Computed values

Formula, Space group, System, Theory, Remark, Result
clean Cu(111) surface, -, "reaction Hf(NEtMe)4 → Hf(NEtMe)3* + NEtMe* (Hf(NEtMe)4 = tetrakis(ethylmethylamido)hafnium) at a full inhibitor layer of butylphosphonic acid (bound by BuPO3H2 → PC4H10O3* + ½ H2; 5.4 per nm²), less one molecule per cell,, 10 Pa gas pressure, 1.48 nm² cell", transition-state theory on optB88-vdW//r²SCAN+rVV10, "not checked against measurements; a surface atom is drawn up, over an unknown barrier; from a constrained structure, not a true saddle; the final products' energy is unknown; the inhibitors move aside, over an unknown barrier; the reference layer relaxed to a lower form; with estimated vibrations", "log10 of the net rate per site in s⁻¹, ignoring competing reactions (150 °C) -36.6; log10 of the net rate per site in s⁻¹, ignoring competing reactions (250 °C) -30.7; log10 of the net rate per site in s⁻¹, ignoring competing reactions (350 °C) -26.7"
"gas-phase electron–PH(OH) collision process yielding the P(OH)⁺ fragment ion, a neutral H atom and 2 free electrons", -, -, CCSD(T)//ωB97X-D3(BJ), not checked against measurements, thermochemical threshold energy at 0 K 11.54 eV
the gas-phase dissociative electron attachment e⁻ + SiH2(OMe) → SiH2 + OCH3⁻, -, -, ωB97M-V//ωB97X-D3(BJ), not checked against measurements, thermochemical threshold energy at 0 K 2.09 eV
Sc(SiH3)2⁻ formation through loss of neutral SiH3 in DEA to gaseous Sc(SiH3)3, -, -, r²SCAN-D4//ωB97X-D3(BJ), not checked against measurements; a ground state's spin is unsure, thermochemical threshold energy at 0 K 0.71 eV
"alpha-cristobalite SiO2 (101) surface, single silanol coverage 4.9 /nm²", -, "reaction O-Sn(NMe2)3* → O-SnH(NMe2)2* + MeN=CH2 (β-hydride elimination; following O-H* + Sn(NMe2)4 → O-Sn(NMe2)3* + HNMe2; the grafted Sn is bonded to one O of the surface), 1.63 nm² supercell", transition-state theory on rev-vdW-DF2//r²SCAN+rVV10, not checked against measurements, log10 of the rate constant of crossing the barrier in s⁻¹ (100 °C) -13.0; log10 of the rate constant of crossing the barrier in s⁻¹ (200 °C) -7.5; log10 of the rate constant of crossing the barrier in s⁻¹ (300 °C) -3.9; log10 of the rate constant of crossing the barrier in s⁻¹ (400 °C) -1.3
8-formula-unit anatase TiO2 cell containing 1 substitutional In_Ti and 1 interstitial Li_i, -, "lowest-energy configuration found, relaxed at zero stress, space group Cm, ideal anatase axes a ≤ b, single domain, clamped, 0 K", LDA, the same calculation in r2SCAN+rVV10 missed its lab check; functionals disagree over twofold along one direction, lowest principal static permittivity 23.9; middle principal static permittivity 66.2; highest principal static permittivity 91.5
clean GaN(11-20) surface, -, "reaction H2O(g) → OH* + H* (dissociative adsorption; OH goes to the Ga atom and H to the N atom) at two bonded surface atoms (bare Ga and bare N), 1.14 nm² supercell", RPBE//r²SCAN+rVV10, not checked against measurements, adsorption energy before reaction (negative if bound) -0.93 eV; reaction energy (from the separated reactants to the product) -1.10 eV
amorphous 1:3:2 indium-gallium-zinc oxide, -, "Ga atom (bonded to 4 O; to 5 O without the defect; 3.61 Å from the defect) at an O vacancy holding two H (charge 0; as two H on metals; the missing O was bonded to 2 In, 1 Ga and 1 Zn; nearest metals In at 1.6 Å, Ga at 1.8 Å, Zn at 2.7 Å, In at 3.3 Å and Ga at 3.8 Å)", LAK on r²SCAN geometries, such values missed their lab check; a learned potential made the glass; the structure isn't a minimum in HSE06; includes a lasting rearrangement of the glass, quadrupole coupling C_Q of ⁷¹Ga -14.6 MHz
gold, "Fm-3m, cubic", rhodium on the gold sublattice at the γ_us configuration for (111) slip by 1/6[11-2], r2SCAN, not checked against measurements, "segregation energy (on the site nearest the fault plane, negative if bound) 0.121 eV; segregation energy (on the lowest site near the fault, negative if bound) 0.011 eV; change in the fault energy per 1% of sites (estimated for a dilute random solution) 5.6 mJ/m²"
TiN(001)/m-HfO2(010)/TiN(001) stack with 3.7 extra O atoms per nm², -, Ti atom (bonded to 4 N at 1.96 to 2.12 Å and 1 O at 2.09 Å; 3.2 Å from the defect's centre; in the electrode's outer plane) at Al on N's site (2.4 Å into the monoclinic HfO2(010) from the electrode's outer plane) in a stack, LAK ΔSCF on r²SCAN geometries, atoms' shifts narrowly missed their lab check; one small model of the interface; includes a wider rearrangement of the stack; atoms move off their sites, core-level Ti 2p binding-energy shift (relative to the same atom without the defect) -0.62 eV
CH3CN on Mo(110), -, -, rev-vdW-DF2, this method missed its lab check, "adsorption energy (negative if bound) -3.22 eV; formation energy (against CH4(g), NH3(g) and H2(g)) 0.19 eV"
parallel bilayer of PtSe2 on HfSe2 midway between AbC AbC and AbC BcA stacking, -, "site letters run upward, cations lowercase and anions uppercase, layers constrained to equal in-plane lattice constants", HSE06-D3(BJ) on r²SCAN+rVV10 geometries, "not checked against measurements; sensitive to the layer spacing, which this method didn't relax", energy relative to AbC AbC stacking 53.13 meV per unit cell
the gas-phase reaction SiCl2(CH3)2 → SiCl(CH2)(CH3) + HCl, -, -, transition-state theory on r²SCAN-D4//PBE0-D3(BJ) with Lindemann falloff, the same calculation in ωB97M-V missed its lab check on main-group rates; the saddle lies below the separated products, "log10 of the rate constant in s⁻¹ (300 °C, in 100 Pa of N2) -14.1"
step TaBr2* + H* → TaBr* + HBr* on Al3Ta(110) with Al termination, -, -, harmonic transition-state theory on RPBE//rev-vdW-DF2, -, "log10 of the forward rate constant in s⁻¹ (200 °C, per site at unit coverages) -4.1; log10 of the forward rate constant in s⁻¹ (300 °C, per site at unit coverages) -1.0; log10 of the forward rate constant in s⁻¹ (400 °C, per site at unit coverages) 1.2; log10 of the backward rate constant in s⁻¹ (300 °C, per site at unit coverages) 11.5"
Si0.5Ge0.5(100)(2×1) with one H per dimer atom, -, "etch step (*Ge)2SiF2 + HF(g) + H2O(g) → (*Ge)SiF3 + *GeH + H2O(g) (HF breaking the Si-Ge back bond, with H2O as the proton's relay; once the site has reacted with 1 HF), reactant-state bonds at one Si centre: r(Si–F) = 1.60/1.60 Å, r(Si–Ge) = 2.37/2.37 Å, cell area = 1.22 nm²", rev-vdW-DF2//r²SCAN+rVV10, r2SCAN+rVV10 missed its lab check on barriers; a higher saddle may lie on the way; one random arrangement of the alloy; the saddle covers only a later part of the step, activation barrier (from the adsorbed state) 1.00 eV; transition-state energy (relative to the separated reactants) 0.25 eV
"wurtzite-structure AlN alloyed with B at 25% cation-site occupancy, B atoms filling entire columns along c", -, "no external stress, supercell composition Al36B12N48, one polar domain", LDA, the same calculation in r2SCAN+rVV10 missed its lab check, "piezoelectric constant d33 5.5 pm/V; piezoelectric constant d31 -2.2 pm/V; piezoelectric constant d15 -1.6 pm/V; piezoelectric constant d33,f of a clamped film (along c) 4.00 pm/V"